Simulation summary

1. SiO2/Si(001) under 1.5% biaxial compressive strain, Si atom (bonded to 3 Si at 2.30 to 2.33 Å; 0.0 Å from the defect's centre; 0.9 Å into the Si from the interface) at a Si dangling bond (backed by three Si, a centre of the Pb family) (charge 0; spin moment 1 μB; 0.9 Å into the Si from the interface) in a stack: HSE (remark: one small model of the interface) ground-state intrinsic atomic orbital (IAO) charge on the silicon atom -0.07 e
2. gaseous LaH(NHMe)2, name: hydridobis(methylamido)lanthanum: binary-encounter-Bethe (BEB) theory on Hartree-Fock orbitals with an ωB97M-V threshold (remark: not checked against measurements; Hartree-Fock's electronic state may differ from DFT's) electron-impact TICS at 10 eV 0.919 Å², electron-impact TICS at 12 eV 2.21 Å², electron-impact TICS at 15 eV 4.25 Å², electron-impact TICS at 20 eV 7.82 Å², electron-impact TICS at 30 eV 12.5 Å², electron-impact TICS at 50 eV 16.3 Å²
3. bare Cu(111), reaction BuCCH → C6H9* + H* (by C-H scission; BuCCH = 1-hexyne), 0.88 nm² cell, gas at 10 Pa: transition-state theory on rev-vdW-DF2//r2SCAN+rVV10 (remark: this method missed its lab check on sticking probabilities) Arrhenius activation energy at 250 °C, relative to the adsorbed state 1.45 eV, common logarithm of the forward reaction rate coefficient (per second, from the adsorbed state) at 250 °C 0.2, log10 of the rate constant of the reverse reaction in s⁻¹ at 250 °C 3.4, lg of the reactive collision probability at the surface at 250 °C -4.2
4. gas-phase ligand exchange via proton transfer TiBr4 + (CH3)3CNH2 → Ti((CH3)3CNH)Br3 + HBr: ωB97X-D3(BJ) ΔS_rxn at 298 K and 1 bar -3.2 J/(mol K), ZPE correction to ΔH_rxn -14.8 kJ mol⁻¹
5. SiO2 (amorphous, 4.1 surface OH per nm²), surface O atom (bonded to Si, and to Si of the adsorbate; 0.4 Å below the adsorbate-free surface's top heavy atom) beside the adsorbed product of the step O-SiMe2(NMe2)* + H2O → O-SiMe2(OH)* + HNMe2 (earlier: SiMe2(NMe2)2 binds at O-H and loses NMe2 as HNMe2), 0.69 nm⁻² coverage: PBEsol ΔSCF on r2SCAN+rVV10 geometries (remark: its lab check passed, but had no case like this; one small patch, and a learned potential made the glass; the surface is metastable, as it has a lower form; the product may have lower forms) O 1s core ionization energy (relative to the vacuum level of the surface with no adsorbate, calibrated using one experimental peak) 537.79 eV, ΔBE(O 1s) vs. the substrate peak -0.38 eV
6. NaTaO3 perovskite, (001) film at -3% biaxial strain, space group Pna21, pseudocubic axes a ≤ b: r2SCAN+rVV10 (remark: not checked against measurements) unit-cell edge length a 3.751 Å, length of lattice vector b 3.751 Å, length of lattice vector c 3.935 Å, Vf.u. 55.38 Å³, mean octahedron–anion–octahedron bond angle 152.0 °
7. amorphous Al2O3 bearing 7.2 fluorine atoms per square nanometer, surface O atom (bonded to 2 Al; 4.2 Å below the adsorbate-free surface's top heavy atom) beside intact adsorbed ZrCl4, 0.90 nm⁻² coverage: HSE06 ΔSCF on r2SCAN+rVV10 geometries (remark: its lab check passed, but had no case like this; one small patch, and a learned potential made the glass; the surface is metastable, as it has a lower form; a bond of the surface opens) O 1s core ionization energy (relative to the vacuum level of the surface with no adsorbate, calibrated using one experimental peak) 537.24 eV, ΔBE(O 1s) vs. the substrate peak -0.48 eV
8. interstitial H in amorphous InGaZnO4, charge -1, with H bonded to In at 1.89 Å, In at 1.98 Å, and 2.57 Å from the nearest O: r²SCAN (remark: a learned potential made the glass; this method's wavenumbers just missed their lab check) largest harmonic wavenumber of the hydrogen vibrations 1342 cm-1, net Bader charge of H -0.41 e
9. Ru(0001), with a full layer of H in fcc hollows, C atom (bonded to 3 H, and to 3 Ru of the surface) of intact adsorbed CH2, coverage 0.99 per nm²: RPBE ΔSCF on r2SCAN+rVV10 geometries (remark: not checked against measurements; a bond of the surface opens) shift in C 1s core ionisation energy (binding energy plus adsorbate-free surface work function) relative to carbon attached to 4 H in CH4 gas -2.04 eV
10. two-atom system of uncharged Cl and Rb in free space, ΔE = E_pair − ΣE_atom, lowest electronic state identified: scalar-relativistic r2SCAN (remark: not checked against measurements) pair interaction energy at an interatomic distance of 0.2 Å 11513.4 eV, pair interaction energy at an interatomic distance of 0.25 Å 7049.2 eV, pair interaction energy at an interatomic distance of 0.3 Å 4594.8 eV, pair interaction energy at an interatomic distance of 0.35 Å 3171.9 eV, pair interaction energy at an interatomic distance of 0.4 Å 2292.1 eV, pair interaction energy at an interatomic distance of 0.45 Å 1677.0 eV
11. the aqueous cleavage of the Si-N bond of Si(OH)3-NHSiH3 (a cluster model of silicon nitride) by NH2O⁻, 3 further explicit waters, etchant at 1 mol/L, associative path: LC-ωPBE-D3(BJ)/SMD//B3LYP-D4 (remark: this method missed its lab check; ωB97M-V's Si-N barriers are far below those from measured etch rates) ΔG‡ at 25 °C (maximum rise in G from the reactants or any prior minimum) 53.0 kJ mol⁻¹, log10 of the Eyring rate constant per bond (s⁻¹) at 25 °C and 1 M etchant 3.5
12. Si2N2O (Cmc21), O on N's site next to interstitial H, charge +1, spin 1/2, about C1 symmetry, nucleus: O with 3 Si at 1.77 to 1.80 Å, part of the defect, 2.9 Å from the atom with the most spin: HSE (remark: this charge is never the stable one) ¹⁷O A-tensor eigenvalue of smallest magnitude 0.67 MHz, ¹⁷O principal hyperfine coupling constant (middle by magnitude) 0.70 MHz, ¹⁷O principal hyperfine coupling constant (largest in magnitude) -1.54 MHz, core-polarization contribution to the ¹⁷O isotropic hyperfine coupling constant 0.30 MHz